Calculated properties

## bare (110) face of molybdenum, reaction [C5H7O2]* + Ru(tmm)(CO)3 → [C5H7O2]Ru(tmm)(CO)2* + CO (Ru(tmm)(CO)3 = tricarbonyl(trimethylenemethane)ruthenium) at a full inhibitor layer of acetylacetone (enol) (bound by Hacac → C5H7O2* + ½ H2; 3.3 per nm²), less one molecule per cell,, 1.54 nm² supercell, gas pressure 10 Pa
transition-state theory on rev-vdW-DF2//r2SCAN+rVV10 results
remark: not checked against measurements; from a constrained structure, not a true saddle; the constraint may raise the top; with estimated vibrations
log10 of the first-order rate constant for reaction of the adsorbed species, in s⁻¹, at 250 °C: 0.4

## an isolated pair of neutral Se and Br atoms, lowest electronic state found, head-on collision, by centre-of-mass energy
scalar-relativistic r2SCAN results
remark: not checked against measurements
r_min at 1 eV: 1.803 Å
r_min at 3 eV: 1.725 Å
r_min at 10 eV: 1.570 Å
r_min at 30 eV: 1.362 Å
r_min at 100 eV: 1.087 Å
r_min at 300 eV: 0.834 Å

## amorphous InGaZnO4, Zn atom (bonded to 5 O; to 4 O without the defect; 2.41 Å from the defect) at interstitial H (charge -1; as a hydroxyl; nearest metals Zn at 2.2 Å, Zn at 2.4 Å, In at 2.8 Å, Ga at 2.9 Å and Zn at 3.1 Å)
r2SCAN results
remark: not checked against measurements; a learned potential made the glass; metals trap two of the electrons, and in HSE06 such forms are almost never as stable as charge +1; includes a lasting rearrangement of the glass; without the cell's charged background, about 0.2 eV higher per unit of positive charge; with the core hole its sign may differ
initial-state zinc 1s core-electron binding energy minus its mean value in the film without defects: -0.29 eV
initial-state zinc 1s core-electron binding energy minus that of the same atom without the defect: -0.31 eV

## single gas-phase pair of neutral Be and Cl atoms, lowest electronic state found, unrestricted calculation
scalar-relativistic r2SCAN results
number of excess majority-spin electrons at a distance of 0.3 Å: 1
number of excess majority-spin electrons at a distance of 0.35 Å: 1
number of excess majority-spin electrons at a distance of 0.4 Å: 1
number of excess majority-spin electrons at a distance of 0.45 Å: 1
number of excess majority-spin electrons at a distance of 0.5 Å: 1
number of excess majority-spin electrons at a distance of 0.6 Å: 1